Calculated properties

[LAK on r²SCAN geometries] amorphous InGaZnO4 (cooled at 3 K/ps), Ga atom (neighbours O at 1.81, 1.83 and 1.92 Å; H at 1.65 Å; nearest metal Zn at 3.06 Å; 1.65 Å from the defect) at an O vacancy holding two H (charge +2; as one H on metal and a hydroxyl; the missing O was bonded to 1 In, 1 Ga and 2 Zn; nearest metals Ga at 1.9 Å, Zn at 2.1 Å, Zn at 2.5 Å, In at 2.6 Å and Ga at 3.5 Å) (remark: such values missed their lab check; a learned potential made the glass; includes a lasting rearrangement of the glass): quadrupole coupling C_Q of ⁷¹Ga = -14.1 MHz, field-gradient asymmetry η = 0.26
[LAK on r²SCAN geometries] amorphous In-Ga oxide (In:Ga = 1:1), Ga atom (bonded to 4 O at 1.82 to 1.87 Å), defect-free, quenched sample 1 (remark: such values missed their lab check; a learned potential made the glass): quadrupole coupling C_Q of ⁷¹Ga = 18.1 MHz